compound, system, theory, remark, result
supported Nb_4 on the bare CoSi2(111) surface terminated by the Si-Co-Si trilayer, most favorable stacked or standing-up configuration, r2SCAN+rVV10, -, "closest Nb···Nb contact within the cluster 2.59 Å; shortest bond length to surface Si 2.52 Å; total Bader charge of the cluster 2.45 e; μ_spin(cluster), Hirshfeld 0.0 μB; cluster–support adhesion energy, E_adh (gas-phase cluster fixed in the adsorbed geometry as reference, positive for binding) 15.60 eV"
Nb_4 on single-layer MoTe2, most favorable stacked or standing-up configuration, r2SCAN+rVV10, -, "closest Nb···Nb contact within the cluster 2.51 Å; shortest bond length to surface Te 2.71 Å; total Bader charge of the cluster 1.51 e; μ_spin(cluster), Hirshfeld 0.2 μB; cluster–support adhesion energy, E_adh (gas-phase cluster fixed in the adsorbed geometry as reference, positive for binding) 3.96 eV"
a 5-atom Nb cluster on α-cristobalite SiO2(101) with 2.4 OSiMe3 and 2.4 OH per nm², lowest flat-lying form, r2SCAN+rVV10, may include a change of the surface itself; an atom lies within the surface; the program warned about an electronic state; the flat form isn't level, "closest Nb···Nb contact within the cluster 2.32 Å; shortest bond length to surface H 2.12 Å; total Bader charge of the cluster 1.82 e; μ_spin(cluster), Hirshfeld 0.9 μB; cluster–support adhesion energy, E_adh (gas-phase cluster fixed in the adsorbed geometry as reference, positive for binding) 2.83 eV"
cluster of 3 niobium atoms on a bare (10-10)-oriented wurtzite ZnO substrate, most favorable stacked or standing-up configuration, r2SCAN+rVV10, -, "closest Nb···Nb contact within the cluster 2.40 Å; shortest bond length to surface O 2.00 Å; total Bader charge of the cluster 2.34 e; μ_spin(cluster), Hirshfeld 0.1 μB; cluster–support adhesion energy, E_adh (gas-phase cluster fixed in the adsorbed geometry as reference, positive for binding) 7.04 eV"
Nb2/Ta(110), most stable isomer lying flat on the surface, r2SCAN+rVV10, -, "closest Nb···Nb contact within the cluster 2.41 Å; shortest bond length to surface Ta 2.62 Å; total Bader charge of the cluster -0.16 e; μ_spin(cluster), Hirshfeld 0.0 μB; cluster–support adhesion energy, E_adh (gas-phase cluster fixed in the adsorbed geometry as reference, positive for binding) 9.38 eV"
"Nb_6 on TiN(111):NH, with NH in all sites of the next N layer", most favorable stacked or standing-up configuration, r2SCAN+rVV10, an idealized termination, "closest Nb···Nb contact within the cluster 2.40 Å; shortest bond length to surface N 2.07 Å; total Bader charge of the cluster 2.57 e; μ_spin(cluster), Hirshfeld 0.0 μB; cluster–support adhesion energy, E_adh (gas-phase cluster fixed in the adsorbed geometry as reference, positive for binding) 8.82 eV"